Calculated properties

- palladium chloride PdCl2, point defect Vac_Pd[0] in a sheet, 36-atom cell: r²SCAN net spin magnetic moment per cell 2 μB, largest atomic spin magnetic moment 0.474 μB
- Cd7Se2Te5 (R3m), point defect Au_Cd (site 4 of 7), 1 in 21: GGA-PBEsol (remark: doubtful: the moment doesn't fit the electron count, so bands are partly filled on this k-mesh) net spin magnetic moment per cell 0.535 μB, largest atomic spin magnetic moment 0.077 μB
- cesium potassium cadmium antimonide CsKCd2Sb2 (P-3m1), point defect Ag_Cd, 1 in 8: AM05 (remark: doubtful) net spin magnetic moment per cell 0.334 μB, largest atomic spin magnetic moment 0.031 μB
- Al2BiO8Sb (Cmmm), point defect Vac_Al[0], 24-atom cell: GGA-PBEsol net spin magnetic moment per cell 2.949 μB, largest atomic spin magnetic moment 0.423 μB
- CaCrF5 (C2/c), O substituting for F (site 2 of 3), 1 in 20: r²SCAN+rVV10 net spin magnetic moment per cell 11 μB, largest atomic spin magnetic moment 2.519 μB
- AsO7Sr3V2 (Cm), far pair: LDA+U (remark: doubtful: the moment doesn't fit the electron count, so bands are partly filled on this k-mesh) net spin magnetic moment per cell 1.5 μB, largest atomic spin magnetic moment 0.324 μB
- Be2Zn5S4Se3 (R3m), Bi substituting for Se (site 1 of 3), 1 in 9: r²SCAN (remark: doubtful: the moment doesn't fit the electron count, so bands are partly filled on this k-mesh) net spin magnetic moment per cell 0.750 μB, largest atomic spin magnetic moment 0.133 μB
- hexagonal MoSi2, vanadium dopant on a silicon site, 1 in 18: r²SCAN (remark: doubtful: the moment doesn't fit the electron count, so bands are partly filled on this k-mesh) net spin magnetic moment per cell 1.148 μB, largest atomic spin magnetic moment 1.337 μB